{"compound": "TiFe5Al2", "space_group": "P4/mmm", "method": "DFT-r2SCAN", "formation enthalpy [eV per atom]": -0.18}
{"compound": "RbCaF3", "space_group": "Pm-3m", "method": "DFT-r2SCAN", "formation enthalpy [eV per atom]": -3.72}
{"compound": "In2CrTe4", "space_group": "P-3m1", "method": "r2SCAN+rVV10", "formation enthalpy [eV per atom]": -0.40}
{"compound": "CaZr(AsO4)(PO4)", "space_group": "I-4m2", "method": "DFT-r2SCAN", "formation enthalpy [eV per atom]": -2.73}
{"compound": "Na9TlCl10", "space_group": "Cmmm", "method": "r2SCAN+rVV10", "formation enthalpy [eV per atom]": -2.01}
{"compound": "Mg63Zn8GeN48", "space_group": "Cm", "method": "DFT-r2SCAN", "formation enthalpy [eV per atom]": -0.76}
{"compound": "Ta2OsHg", "space_group": "P4/nmm", "method": "DFT-r2SCAN", "formation enthalpy [eV per atom]": -0.09}
{"compound": "Cs4ZnSe3", "space_group": "P21/m", "method": "r2SCAN+rVV10", "formation enthalpy [eV per atom]": -1.26}
{"compound": "Ta2VO6", "space_group": "I41/amd", "method": "DFT-HSE06", "formation enthalpy [eV per atom]": -2.81}
{"compound": "Zr3Ta2Zn3C", "space_group": "P63/mcm", "method": "DFT-PBEsol", "formation enthalpy [eV per atom]": -0.33}
{"compound": "CsAs2S3", "space_group": "Pmmn", "method": "r2SCAN+rVV10", "formation enthalpy [eV per atom]": -0.59}
{"compound": "BaMn2Co4Ge2", "space_group": "P4/mmm", "method": "DFT-r2SCAN", "formation enthalpy [eV per atom]": -0.17}
{"compound": "CoCuBeSi", "space_group": "F-43m", "method": "DFT-r2SCAN", "formation enthalpy [eV per atom]": -0.16}
{"compound": "CoAl3", "space_group": "C2/m", "method": "DFT-r2SCAN", "formation enthalpy [eV per atom]": -0.36, "lab value": "CoAl3 (phase not stated): formation enthalpy = -36.4 kcal/mol (298 K)"}
{"compound": "CaMn(BO3)2", "space_group": "R-3c", "method": "DFT-r2SCAN", "formation enthalpy [eV per atom]": -2.63}
{"compound": "Rb2MgS3", "space_group": "P-1", "method": "r2SCAN+rVV10", "formation enthalpy [eV per atom]": -1.28}
{"compound": "ZrSiSb", "space_group": "P4/nmm", "method": "DFT-r2SCAN", "formation enthalpy [eV per atom]": -0.63}
{"compound": "Ba11BiCu6W6O36", "space_group": "P1", "method": "r2SCAN+U", "formation enthalpy [eV per atom]": -2.41}
{"compound": "Y12Co35PtB24", "space_group": "Cmmm", "method": "DFT-r2SCAN", "formation enthalpy [eV per atom]": -0.41}
{"compound": "Ti3Ge2C2", "space_group": "R-3m", "method": "DFT-r2SCAN", "formation enthalpy [eV per atom]": -0.70}
{"compound": "Cu2(HCO3)(NO3)3", "space_group": "P21", "method": "r2SCAN+U+rVV10", "formation enthalpy [eV per atom]": -0.67}
{"compound": "CsCuCd2Ga6Sn8Te8", "space_group": "R-3m", "method": "r2SCAN+rVV10", "formation enthalpy [eV per atom]": -0.23}
{"compound": "V2WO8", "space_group": "Cmcm", "method": "r2SCAN+rVV10", "formation enthalpy [eV per atom]": -2.31}
{"compound": "Co4AgSb12", "space_group": "Im-3", "method": "DFT-r2SCAN", "formation enthalpy [eV per atom]": -0.06}
{"compound": "LuCu3O6", "space_group": "C2/m", "method": "r2SCAN+U+rVV10", "formation enthalpy [eV per atom]": -1.28}
{"compound": "PaIrSn", "space_group": "F-43m", "method": "DFT-r2SCAN", "formation enthalpy [eV per atom]": -0.76}
{"compound": "Fe2SiO4", "space_group": "R-3", "method": "r2SCAN+U", "formation enthalpy [eV per atom]": -2.17, "lab value": "Fe2SiO4 (Pnma): formation enthalpy = -1471.1 kJ/mol (298 K)"}
{"compound": "Ti6Pb2O", "space_group": "P-3m1", "method": "DFT-r2SCAN", "formation enthalpy [eV per atom]": -0.76}
{"compound": "TaNi4Bi", "space_group": "P4/nmm", "method": "DFT-r2SCAN", "formation enthalpy [eV per atom]": -0.22}
{"compound": "NaGe2N3", "space_group": "Cmc21", "method": "DFT-r2SCAN", "formation enthalpy [eV per atom]": -0.34}
{"compound": "MnGa15As15Se", "space_group": "Cm", "method": "DFT-r2SCAN", "formation enthalpy [eV per atom]": -0.45}
{"compound": "NaLa2AuO6", "space_group": "P21/c", "method": "HSEsol", "formation enthalpy [eV per atom]": -2.10}